According to MACE-MPA-0 (machine-learned potential), AsCu<sub>2</sub>KO<sub>4</sub> (No. 23) has a lowest zone-center optical phonon frequency (negative if imaginary) of 61.21 cm-1.
According to r2SCAN+D3(BJ), C<sub>4</sub>H<sub>5</sub>BrN<sub>2</sub>O (No. 2) (at 2 GPa) has a lowest zone-center optical phonon frequency (negative if imaginary) of 43.91 cm-1.